DFT results

YB12H12 in C2/c, no. 15
functional: r2SCAN meta-GGA
formation energy: -0.29 eV per atom

Zr3RhAl3Si2 in P-62m, no. 189
functional: r2SCAN meta-GGA
formation energy: -0.84 eV per atom

Sr2AuGa3 in P-6m2
functional: r2SCAN meta-GGA
formation energy: -0.63 eV per atom

Ca2AgWO6 in P2_1/c, no. 14
functional: r2SCAN meta-GGA
formation energy: -2.36 eV per atom